{"compound": "anatase cell of 12 TiO₂ units with B occupying 3 of the Ti sites and 1 of the interstitial sites", "system": "relaxed to zero stress, lowest-energy configuration sampled, SG P1", "method": "HSE06 on r2SCAN+rVV10 geometries", "remark": "not checked against measurements", "calculated energy band gap [eV]": 4.19}
{"compound": "gas-phase dissociative electron attachment e⁻ + MoO2(NEtMe) → MoO2⁻ + NEtMe", "method": "CCSD(T)//ωB97X-D3(BJ)", "remark": "not checked against measurements; some of this molecule's thresholds have a large triples correction", "thermodynamic threshold energy at 0 K [eV]": 1.99}
{"compound": "the reaction Ta(CH3O)5(NH)* → Ta(CH3O)4(NH)* + CH3O* on N-terminated ε-TaN(10-11)", "method": "rev-vdW-DF2", "remark": "this method missed its lab check", "activation barrier relative to the adsorbed reactant [eV]": 0.10}
{"compound": "reaction MoO(acac)2(OH)* + H* → MoO(acac)2* + H2O* on Mo(111)", "system": "acac: acetylacetonate", "method": "r2SCAN+rVV10//rev-vdW-DF2", "remark": "the same calculation in rev-vdW-DF2 missed its lab check; close to its periodic image, so may depend on the cell's size; the barrier may be far too high, as the path may not begin at the reactant's lowest pose; only an estimate, as no saddle converged", "activation barrier with respect to the separately adsorbed reactants [eV]": 2.99}